DFT results

Sc3GaN2 [P63/mmc] by r2SCAN meta-GGA => r2SCAN square-wire resistivity ρ (w = 8 nm, T = 300 K, any SOC correction included) 46.7 μΩ cm, electron transport relaxation time τtr at 300 K (Drude model, r2SCAN, incl. any SOC correction) 6.2 fs, phonon contribution to the resistivity at 77 K from Ziman's formula with the r2SCAN functional and any spin-orbit coupling (SOC) correction 10.99 μΩ cm, Drude plasma frequency from r2SCAN, SOC-corrected where applicable 4.01 eV, temperature coefficient of the phonon-limited resistivity at 300 K 0.350 % per K, maximum-to-minimum directional resistivity ratio from r2SCAN with any spin-orbit coupling correction 13.31
Mg2ZnO3 [Immm], temperature: 300, mass of: Zn, mass: 24.3 by Boltzmann equation in r²SCAN, with Zn's mass set to 24.3 => coherence fraction κC/(κP + κC) at 300 K from r2SCAN BTE calculations with one element's mass modified 2.84 %, Γ_4ph/Γ_total of heat-carrying phonons at 300 K (r2SCAN, BTE, mass of one element changed) 10.8 %, mean free path above which phonons carry half of the heat at 300 K (Boltzmann transport equation, r²SCAN, altered mass for one element) 42.8 nm, a-axis lattice thermal conductivity κ_lat at 300 K with mass substitution on one element (r2SCAN, phonon BTE) 32.34 W/(m·K), κl,b (300 K, BTE, r2SCAN, mass substitution on one element) 27.25 W/(m·K), c-axis lattice thermal conductivity at 300 K from the Boltzmann transport equation in r2SCAN with the atomic mass of one element altered 28.95 W/(m·K)
Bi3Mo2O12Sb [P1, #1] by r2SCAN meta-GGA => V/N 14.0 Å^3/atom
lead aluminum oxide PbAl4O7 [C2/c, #15] by r2SCAN meta-GGA => V/N 13.2 Å^3/atom